Computed values

transition-state theory on HSE06-D3(BJ)//r2SCAN+rVV10 with a ωB97M-V cluster correction gives the etch step (*O)3SiF + HF(g) → (*O)2SiF2 + *OH (HF breaking the Si-O back bond; biaxially strained by +2%) on hydroxylated α-cristobalite SiO2(101) (4.9 OH/nm², single silanols) (supercell cross-section 1.70 nm²) (remark: r2SCAN+rVV10 missed its lab check on barriers; a higher saddle may lie on the way) a log10 of the rate of crossing the barrier in s⁻¹ (from the gas at 1 Torr, per free site, 250 °C) of -6.4, a log10 of the rate of crossing the barrier in s⁻¹ (from the gas at 1 Torr, per free site, 600 °C) of -2.8, a log10 of the rate constant of crossing the barrier in s⁻¹ (from the adsorbed state, 25 °C) of -14.0, a log10 of the rate constant of crossing the barrier in s⁻¹ (from the adsorbed state, 250 °C) of -2.6 and a log10 of the rate constant of crossing the barrier in s⁻¹ (from the adsorbed state, 600 °C) of 3.5. transition-state theory on rev-vdW-DF2//r2SCAN+rVV10 predicts that the reaction GeH3SiH3(g) → GeH3* + SiH3* (dissociative adsorption; the two halves go to facing atoms of two dimer rows) at whichever two nearby dimer atoms give the lowest path (bare Ge and bare Ge) on clean germanium (001) surface with a 2×1 reconstruction (periodic surface cell, 2.56 nm²) (remark: r2SCAN+rVV10 missed its lab check on barriers) has a log10 of the rate of crossing the barrier in s⁻¹ (from the gas at 1 Torr, per free site, 300 °C) of -0.1, a log10 of the rate of crossing the barrier in s⁻¹ (from the gas at 1 Torr, per free site, 400 °C) of 0.1, a log10 of the rate of crossing the barrier in s⁻¹ (from the gas at 1 Torr, per free site, 500 °C) of 0.3, a log10 of the rate constant of crossing the barrier in s⁻¹ (from the adsorbed state, 300 °C) of 7.0, a log10 of the rate constant of crossing the barrier in s⁻¹ (from the adsorbed state, 400 °C) of 7.8 and a log10 of the rate constant of crossing the barrier in s⁻¹ (from the adsorbed state, 500 °C) of 8.4. transition-state theory on r2SCAN+rVV10 predicts that the etch step (*N)3Si(OH) + H2O(g) → (*N)2Si(OH)2 + *NH (H2O breaking the Si-N back bond, with a neighbouring group of the surface as the proton's relay) on amorphous Si3N4 slab bearing 4.3 NH2 and 4.3 NH per square nanometer of surface (Si site with initial bond lengths Si-O 1.65 Å and Si-N 1.73, 1.78, 1.79 Å, breaking the 1.73 Å bond, 1.16 nm² cell) (remark: this method missed its lab check on barriers; a lower path may exist; its edge-sharing tetrahedra may be unusually reactive; one patch of a glass that a learned potential made; one site of one small amorphous model; the surface is metastable, as it has a lower form) has a log10 of the rate of crossing the barrier in s⁻¹ (from the gas at 1 Torr, per free site, 250 °C) of -11.3, a log10 of the rate of crossing the barrier in s⁻¹ (from the gas at 1 Torr, per free site, 600 °C) of -6.5, a log10 of the rate constant of crossing the barrier in s⁻¹ (from the adsorbed state, 25 °C) of -22.1, a log10 of the rate constant of crossing the barrier in s⁻¹ (from the adsorbed state, 250 °C) of -7.5 and a log10 of the rate constant of crossing the barrier in s⁻¹ (from the adsorbed state, 600 °C) of 0.2.